First-principles data

At the PBE+D3(BJ) level, WV$_3$Se$_7$Te (P3m1) shows an electronic DOS in a window of about ±0.4 eV centered on the Fermi energy of 0.404 states/eV per atom, a spin polarization around the Fermi energy of -22.87 % and a largest single-site spin moment (m$_{max}$) of 0.876 μ_B. At the LDA level, TiZrTaNbS$_8$ (P2/m) (in the HfZrTaNbS$_8$ lattice) (remark: doubtful) shows an electronic DOS in a window of about ±0.4 eV centered on the Fermi energy of 0.430 states/eV per atom. According to GGA-PBEsol, TiNb$_2$TaO$_8$ (Pm) ((010) plane strained biaxially by -0.8%) has an electronic DOS in a window of about ±0.4 eV centered on the Fermi energy of 0.519 states/eV per atom, a strain energy of 1.790 meV per atom and a mean in-plane stress (negative in compression) of -2.846 GPa. At the LDA level, Al$_2$B$_4$N$_5$P (P3m1) shows an electronic DOS in a window of about ±0.4 eV centered on the Fermi energy of 0.176 states/eV per atom. According to LDA+SOC, Nb3Ru2Al7 (Fmmm) (-0.5% biaxial strain in the (100) plane) has an electronic DOS in a window of about ±0.4 eV centered on the Fermi energy of 0.705 states/eV per atom. According to r²SCAN, YInBN$_3$ (C2/m) has an electronic DOS in a window of about ±0.4 eV centered on the Fermi energy of 0.036 states/eV per atom. At the r²SCAN level, PdSe2 (Pa-3) shows an electronic DOS in a window of about ±0.4 eV centered on the Fermi energy of 0.566 states/eV per atom. According to optB88-vdW, tetragonal SRO327 has an electronic DOS in a window of about ±0.4 eV centered on the Fermi energy of 0.434 states/eV per atom, a spin polarization around the Fermi energy of -23.57 % and a largest single-site spin moment (m$_{max}$) of 1.315 μ_B. At the LDA level, Ba$_2$LaFe$_3$O$_9$ (P$\bar{3}$m1) (at 5 GPa) shows an electronic DOS in a window of about ±0.4 eV centered on the Fermi energy of 0.340 states/eV per atom, a spin polarization around the Fermi energy of -48.74 % and a largest single-site spin moment (m$_{max}$) of 2.539 μ_B. According to optB88-vdW, cubic SrVO$_3$ has an electronic DOS in a window of about ±0.4 eV centered on the Fermi energy of 0.319 states/eV per atom. At the GGA-PBEsol level, CoNi$_4$Si$_{10}$ (C2/m) shows an electronic DOS in a window of about ±0.4 eV centered on the Fermi energy of 0.221 states/eV per atom. At the GGA-PBE level, monoclinic RuCoPt2Si8 (#10) (P = 2.5 GPa) shows an electronic DOS in a window of about ±0.4 eV centered on the Fermi energy of 0.287 states/eV per atom. At the r²SCAN level, ZrCo$_6$Ge$_3$Si$_3$ (P$\bar{6}$m2) (under uniaxial strain of +1.6% in the [1$\bar{1}$00] direction, other dimensions fixed) shows an electronic DOS in a window of about ±0.4 eV centered on the Fermi energy of 0.572 states/eV per atom, a strain energy of 3.171 meV per atom and an axial stress under uniaxial loading (tensile positive) of 5.194 GPa. According to r²SCAN, one-dimensional long-period superstructure PdCu3 (P4/mmm) has an electronic DOS in a window of about ±0.4 eV centered on the Fermi energy of 0.267 states/eV per atom. At the revPBE level, MnFe$_2$Ni$_9$ (P4/mmm) (+3% (110) biaxial strain, out-of-plane dimension fixed) shows an electronic DOS in a window of about ±0.4 eV centered on the Fermi energy of 0.805 states/eV per atom, a spin polarization around the Fermi energy of -41.55 % and a largest single-site spin moment (m$_{max}$) of 3.315 μ_B. According to LDA+U, Sr$_3$ZrTiRuO$_9$ (P3m1) (under uniaxial strain of -2.4% in the [0001] direction) (remark: doubtful: the average over energy may be far from the value at the Fermi level itself, and can even change the other way) has an electronic DOS in a window of about ±0.4 eV centered on the Fermi energy of 0.245 states/eV per atom and a spin polarization around the Fermi energy of -37.01 %.